a free-standing (001) film of 3 cation layers cut from polar orthorhombic (Pca21) HfO2, polar axis c, with 1 × (OH⁻ added on the positive face and H⁺ added on the negative face) per 26 Å² cell by one-shot HSE06 on r2SCAN+rVV10 orbitals and geometries (remark: not checked against measurements; sensitive to the arrangement of H) => ΔIP vs. bare film (bulk VBM reference, mean of both surfaces) -0.55 eV
wurtzite BeO, N on the O site by HSE06 hybrid DFT (remark: the host's gap may be too narrow; not checked against measurements) => charge-state transition level (0/−) referenced to the VBM 2.68 eV, charge-state transition level (0/−) under the CBM 6.88 eV
wurtzite GaN (P6_3mc), F on the N site adjacent to a Ga vacancy, charge +1, spin 1, about Cs symmetry, nucleus: N with 3 Ga at 1.87 to 1.88 Å, 3.41 Å from the atom with the most spin by HSE06 hybrid DFT (remark: the ground state is unsure) => ¹⁴N isotropic hyperfine coupling constant 9.72 MHz, nitrogen-14 anisotropic hyperfine parameter (A∥ − a)/2 3.23 MHz, ¹⁴N NQCC -1.01 MHz, EFG asymmetry parameter η 0.08, local spin population from Voronoi analysis 0.133 electrons, s-projected spin magnetization within the atom's PAW sphere 0.008 electrons
reaction Rh(CH3C(O)CHC(CH2)O)(cod)* → Rh(cod)* + CH3C(O)CHC(CH2)O* on Rh(211), cod: 1,5-cyclooctadiene by rev-vdW-DF2 (remark: this method puts whole depositions too far uphill) => ΔE of reaction with adsorbates at infinite separation -0.46 eV
near-interface N–H complex (N on the Si site) in Al2O3/Si(001), at a depth of 3.5 Å in Si, measured from interface 1 between its upper (001) face and Al2O3 by r2SCAN meta-GGA (remark: one site in one model; shallow levels aren't counted; the passivant doesn't stay bonded at the defect) => charge state stable for all Fermi levels in the Si band gap 0.00 e
gas-phase dissociation SiH(NHtBu) → SiH + NHtBu by r2SCAN-D4//ωB97X-D3(BJ) (remark: not checked against measurements) => bond dissociation energy at 0 K 4.14 eV
elementary step TiI4* + AlCl2* → AlCl2I* + TiI3* on Al-terminated Al3Ti(110) by harmonic transition-state theory on rev-vdW-DF2 (remark: this method missed its lab check on barriers) => common logarithm of the rate constant of the forward reaction in s⁻¹ per site, at 200 °C and unit coverages 10.0, common logarithm of the rate constant of the forward reaction in s⁻¹ per site, at 300 °C and unit coverages 10.3, common logarithm of the rate constant of the forward reaction in s⁻¹ per site, at 400 °C and unit coverages 10.6, log10 of the backward rate constant in site⁻¹ s⁻¹ at 300 °C and unit coverages 9.0
gaseous RuMe2, name: dimethylruthenium by ωB97X-D3(BJ) => net Hirshfeld charge on the Ru atom 0.37 e, Hirshfeld charge per methyl ligand -0.18 e, Hirshfeld spin on Ru 1.95, Hirshfeld spin population per CH3 ligand 0.03
t-HfO2:Al (P42/nmc) with 6.25% Al on the cation sublattice and 1.56% charge-compensating V_O on the O sublattice, coherent with the (111) plane of the polar phase at +1% biaxial strain, in its own most stable orientation, one SQS supercell (Hf30Al2O63) by r2SCAN+rVV10 (remark: the tetragonal cell is distorted, and is tetragonal only on average) => crystallographic density 9.993 g/cc, effective frequency of the polar phonons 239 cm-1
acetic acid adsorbed on bare bixbyite In2O3(111), coverage 0.56 per nm², intact by HSE06-D3//r2SCAN+rVV10 (remark: at best metastable, as a reacted form is lower in r2SCAN+rVV10) => adsorption energy E_ads (negative = exothermic) -1.10 eV
Si–H oxidation in Si(SiH3)(OH)2–H (Si model cluster) by HO2⁻(aq), reactants plus 3 explicit H2O, etchant conc. 1 M, multistep oxidative route by ωB97M-V/C-PCM//B3LYP-D4 (remark: this method missed its lab check; the change with temperature is unreliable) => log10 of the reaction rate per bond in 1/s from the Eyring equation at 80 °C with 1 M etchant 4.0
WOCl4* + SiCl3* → WOCl3* + SiCl4* step on the (112) surface of tetragonal WSi2 with Si termination by r2SCAN+rVV10//rev-vdW-DF2 (remark: this method puts whole depositions too far uphill; the surface itself rearranges) => ΔE of reaction with adsorbates at infinite separation 0.25 eV
SiO2 on 4H-SiC(11-20), Si atom (bonded to 4 O at 1.61 to 1.64 Å; 2.8 Å from the defect's centre; 5.1 Å into the amorphous SiO2 from the interface) at an O vacancy (charge +2; 4.0 Å into the amorphous SiO2 from the interface) in a stack by PBEsol ΔSCF on HSE06 geometries (remark: atoms' shifts narrowly missed their lab check; one small model of the interface; the frozen core made Si's shifts 12% too large in test molecules) => Si 2p chemical shift relative to the same atom in the absence of the defect 1.18 eV, Si 2p core-level shift in the initial-state approximation, with respect to the same atom in the absence of the defect 1.23 eV, final-state component of the Si 2p CLS vs. the same atom in the defect-free cell -0.05 eV
Ir atom dissolved interstitially in amorphous Cu50Zr50, relaxation started from the biggest holes in the network, averaged over sites by PBEsol on r2SCAN geometries (remark: not checked against measurements; a learned potential made the glass; some hops end in hardly any well; other atoms move most in some hops) => E_sol at the saddle point of the easiest hop, referenced to bulk Ir -0.58 eV
bare TiSi2(001) in the C54 phase, reaction HfCp2Me2 → Hf(C5H5)Me2* + C5H5* (HfCp2Me2 = bis(cyclopentadienyl)dimethylhafnium), surface cell area 1.57 nm² by r2SCAN+rVV10 (remark: this method missed its lab check on barriers; other bonds change too; the saddle may be that of another motion; the slab has a lower form) => ETS relative to the separated reactants -1.11 eV
gas-phase reaction PEt3 → PHEt2 + C2H4 by r2SCAN-D4//PBE0-D3(BJ) (remark: not checked against measurements) => one-step activation enthalpy at 298 K 276.2 kJ/mol
clean Si(001)-(2×1) surface, band of the Si-H stretch of SiH bonded to two Cl and Si (one mode per cell) at the reacting site after the step SiH2Cl2(g) → SiHCl2* + H* (at the two atoms of one dimer (bare Si and bare Si)), 2.4 nm² surface cell by DFT (PBEsol) (remark: the product may have lower forms) => mean length of the bonds involved in the stretch 1.497 angstrom
zinc-blende GaP, Sn on the Ga site, 1E20 defects/cc, defect charge +1, free-carrier scattering off by HSE06 (partly with r2SCAN force constants) + T-matrix and Boltzmann transport (remark: the same calculation in r2SCAN missed its lab check on dopants that give free carriers; the defect's scattering is probably a little low) => κL (300 K, defect IFC perturbation only) 104 W/m-K
model SiOCH: methylated a-SiO2, 2.8 Si-CH3 nm⁻², 1.4 OH nm⁻², reaction PhSH → SPh* + H* (by S-H scission, opening one of the surface's Si-O bonds; PhSH = benzenethiol), at a gas pressure of 10 Pa, in a 1.45 nm² simulation cell by transition-state theory on optB88-vdW//r2SCAN+rVV10 (remark: r2SCAN+rVV10 missed its lab check on sticking probabilities; one patch of a glass that a learned potential made; the saddle may be that of another motion; the slab may have a lower form; with estimated vibrations) => base-10 logarithm of the unimolecular rate constant from the adsorbed state in s⁻¹ at 250 °C -9.9
Si2N2O (Cmc2_1), O vacancy adjacent to a Si vacancy, charge -3, spin 1/2, about C1 symmetry, nucleus: O with 2 Si at 1.63 Å, 4.28 Å from the atom with the most spin by HSE06 hybrid DFT => ¹⁷O HFC principal value Aii (lowest in magnitude) -3.13 MHz, principal component of A(¹⁷O) with the second-largest magnitude -3.23 MHz, ¹⁷O A-tensor eigenvalue of largest magnitude -5.36 MHz, core spin-polarisation contribution to A_iso(¹⁷O) 0.47 MHz
F-43m 3C-SiC with 1.56% P occupancy of the Si site (7.6×10²⁰ cm⁻³), periodic charge-neutral doping, pristine r2SCAN lattice constants, SOC not included by LAK on r2SCAN geometries (remark: not checked against measurements) => zone-folding-corrected Fermi velocity ratio vF(doped)/vF(undoped band) 0.99, fraction of spectral weight remaining in the unfolded band at the Fermi surface (FS) 99 %, P-projected weight of the band at EF 3.3 %, percentage contribution of the replaced atom to the undoped band at the Fermi level 1.2 %
wurtzite Al0.75Sc0.25N alloyed with Zn and Zr at 8.33% and 8.33% of the cation sites, respectively, relaxed lattice parameters and positions (zero stress), one Al28Sc12Zr4Zn4N48 SQS, no configurational averaging by DFT (PBEsol) (remark: the same calculation in r2SCAN+rVV10 missed its lab check) => ε∞ perpendicular to c 5.77, optical dielectric constant along the c-axis 6.14
the gas-phase dissociation InF(OH)⁻ → InF⁻ + OH by ωB97M-V//ωB97X-D3(BJ) (remark: not checked against measurements) => dissociation energy at 0 K 4.10 eV
(22-41) symmetric tilt grain boundary about the [1-100] axis in hcp Ru by LAK + Landauer transport (remark: the same calculation in r2SCAN missed its lab check) => AR 0.450 fΩ m², average reflection probability R 40.5 %, areal Landauer conductance 0.8997 ×10¹⁵ S/m²